rhombohedral ScMg2Au4Zn (R-3m) by r²SCAN -> partial DOS of Sc 3d states at EF per eV and Sc atom 1.14, partial DOS of Au 5d states at EF per eV and Au atom 0.068, partial DOS of Zn 3d states at EF per eV and Zn atom 0.006
LaGd2Mg3Ir3 (Amm2) by r²SCAN -> partial DOS of La 5d states at EF per eV and La atom 0.71, partial DOS of La 4f states at EF per eV and La atom 0.072, partial DOS of Gd 5d states at EF per eV and Gd atom 0.60, partial DOS of Gd 4f states at EF per eV and Gd atom 0.028, partial DOS of Ir 5d states at EF per eV and Ir atom 0.26
hexagonal TiGa6 (P63/mmc) by r²SCAN -> partial DOS of Ti 3d states at EF per eV and Ti atom 0.83, partial DOS of Ga 4s states at EF per eV and Ga atom 0.072, partial DOS of Ga 4p states at EF per eV and Ga atom 0.22
orthorhombic Y3Pt2Si2 (Cmcm) by r²SCAN -> partial DOS of Y 4d states at EF per eV and Y atom 0.72, partial DOS of Pt 5d states at EF per eV and Pt atom 0.25, partial DOS of Si 3p states at EF per eV and Si atom 0.33
orthorhombic Bi3Te4 (Cmmm) by r²SCAN+rVV10 -> partial DOS of Bi 6s states at EF per eV and Bi atom 0.010, partial DOS of Bi 6p states at EF per eV and Bi atom 0.64, partial DOS of Te 5s states at EF per eV and Te atom 0.044, partial DOS of Te 5p states at EF per eV and Te atom 0.15
monoclinic In2CrF6 (C2/m) by r²SCAN+U+rVV10 -> partial DOS of In 5s states at EF per eV and In atom 0.090, partial DOS of In 5p states at EF per eV and In atom 0.069, partial DOS of Cr 3d states at EF per eV and Cr atom 0.015, partial DOS of F 2p states at EF per eV and F atom 0.010
BaNi5Sb2 (Immm) by r²SCAN -> partial DOS of Ba 5d states at EF per eV and Ba atom 0.39, partial DOS of Ni 3d states at EF per eV and Ni atom 0.99, partial DOS of Sb 5s states at EF per eV and Sb atom 0.042, partial DOS of Sb 5p states at EF per eV and Sb atom 0.51
orthorhombic Sr2IrCuAl4 (Amm2) by r²SCAN -> partial DOS of Sr 4d states at EF per eV and Sr atom 0.49, partial DOS of Ir 5d states at EF per eV and Ir atom 0.40, partial DOS of Cu 3d states at EF per eV and Cu atom 0.066, partial DOS of Al 3p states at EF per eV and Al atom 0.42
orthorhombic Ta5Nb (Cmmm) by r²SCAN -> partial DOS of Ta 5d states at EF per eV and Ta atom 1.07, partial DOS of Nb 4d states at EF per eV and Nb atom 1.09
rhombohedral SrCaNiSi (R3m) by r²SCAN+rVV10 -> partial DOS of Sr 4d states at EF per eV and Sr atom 0.62, partial DOS of Ca 3d states at EF per eV and Ca atom 0.39, partial DOS of Ni 3d states at EF per eV and Ni atom 0.67, partial DOS of Si 3p states at EF per eV and Si atom 0.81
orthorhombic Rh5Sn (Cmmm) by r²SCAN -> partial DOS of Rh 4d states at EF per eV and Rh atom 1.27, partial DOS of Sn 5s states at EF per eV and Sn atom 0.044, partial DOS of Sn 5p states at EF per eV and Sn atom 0.13
orthorhombic Ta3W (Cmmm) by r²SCAN -> partial DOS of Ta 5d states at EF per eV and Ta atom 0.91, partial DOS of W 5d states at EF per eV and W atom 0.64